LDA against the same mixture gives Mg2PdIn2 (P4/mmm) (compare: mixture) a LDA decomposition energy (compound minus competing-phase mixture) of 30 meV per atom.